MACE-MPA-0 (machine-learned potential) predicts that La₃Cu₂ in Fmmm, no. 69 has an atomic volume of 26.8 Å3/atom.